Simulation summary

| crystal | space group | method | remark | result |
|---|---|---|---|---|
| SnAuLa2 | #38 | r2SCAN | - | mean interband ε2 from 800 to 2500 nm 24 |
| MgZr6Sb2 | P-62m | r2SCAN | - | interband ε2 (3 eV) 11; interband ε2 (5 eV) 8.2 |
| marcasite-type manganese diantimonide | - | r2SCAN | metallic, and in good metals electrons carry most of the heat | bulk over shear modulus 1.73; longitudinal sound speed 3.76 km/s; transverse sound speed 2.15 km/s; mean sound speed 2.39 km/s; Debye temperature 246 K; minimum lattice thermal conductivity 0.53 W/(m K) |
| CuIr2Rh | #12 | r2SCAN | - | elastic constant (C44) 174 GPa; elastic constant (C55) 127 GPa; elastic constant (C66) 124 GPa; elastic constant (C15) 3.4 GPa; elastic constant (C25) 20.3 GPa; elastic constant (C35) -49.4 GPa |
| Sr3CaN2I2 | Cm | r2SCAN+rVV10 shifted to the HSE06 gap | - | refractive index at 589 nm (along c) 2.32; refractive index at 589 nm (along b) 2.32; refractive index at 589 nm (perpendicular to the bc plane) 2.39 |
| SnCoMg30O32 | #123 | r2SCAN+U | - | theoretical band gap 1.2 eV |
| Ir6VNb | #187 | r2SCAN | - | interband ε2 (0.5 eV) 34; interband ε2 (0.75 eV) 31; interband ε2 (1 eV) 34; interband ε2 (1.25 eV) 29; interband ε2 (1.5 eV) 39; interband ε2 (2 eV) 44 |
| Ir2CaSi2 | #139 | r2SCAN | - | reflectance (450 nm) 40 %; reflectance (550 nm) 44 %; reflectance (633 nm) 48 %; reflectance (650 nm) 49 % |